DFT results

Task: estimate the HSE result for SrCaZnAs2 [Cmc2_1, no. 36] (-0.8% (100) biaxial strain).
Answer: cell volume per atom 25 Å³ per atom

Task: estimate the GGA-PBEsol result for AgSn [Cmcm, no. 63].
Answer: electronic density of states near the Fermi level (within about 0.2 eV) 0.367 states/eV per atom, ħω_p (directional average) 7.444 eV and bulk resistivity × MFP, directional mean 10.56 10⁻¹⁶ Ω m²